DFT (PBEsol) gives a substitutional Cu impurity at the Cr site (Cu(Cr)) in CrRh₃ in Pm-3m (1 out of 8) a density of states within about 0.4 eV of the Fermi level of 1.019 states/eV per atom, a spin polarisation near the Fermi level of 23.94 %, a net spin moment of the cell of 6.966 μB and a largest spin moment on one atom of 1.845 μB.
DFT (PBEsol) gives a substitutional Cu impurity at the Nb site (Cu(Nb)) in rocksalt niobium carbide (1 out of 16) a substitution energy of 4.98 eV.
HISS predicts that CdHg₃Te₄ in R3m has a calculated band gap of 0.47 eV.
DFT-LDA gives BaBi₂O₆ in P-31m (remark: doubtful) a hole mass (harmonic mean over directions) of 4.194 m_e.
hybrid DFT (HSE06) gives the MgZr₂As₂(100) surface in P4/mbm (14.6 Å thick layer) a work function of 4.11 eV.
MACE-MPA-0 (machine-learned potential) gives the Mn₂CoZn(110) surface in F-43m (4.0 Å thick layer) a surface energy of 1.55 J/m2.
Stillinger-Weber (force field) gives HgZn₃Se₄ in P3m1 (remark: without LO-TO splitting) a highest zone-center phonon of 329 cm-1.
DFT (r2SCAN) predicts that a neutral missing Nb atom (V(Nb)) (site 5 of 6) in TaNb₆MoC₄ in P3m1 (48-atom cell, chemical potentials of the pure elements) has a formation energy of 4.90 eV.
SevenNet-0+D3(BJ) (machine-learned potential) predicts that Cd substituting for Ga in chalcopyrite AgGaSe2 in I-42d (1 in 10) has a substitution energy of 0.63 eV.
PBEsol+DMFT gives Pt6Ni5P in Immm a largest lasting moment of a d shell in the paramagnet of 0.480 μB and a largest instantaneous moment of a d shell of 1.057 μB.
DFT-LDA predicts that a neutral missing Bi atom (V(Bi)) in BiInTe₃ in P-1 (30-atom cell, chemical potentials of the pure elements) has a formation energy of 1.03 eV.
EV93 predicts that a (010)-oriented surface of SnO (tin monoxide) in P2₁2₁2₁ (10.9 Å thick layer) has a calculated smallest direct gap of 1.375 eV. Experiment gives bulk SnO (P4/nmm) a smallest direct gap of 2.27 eV.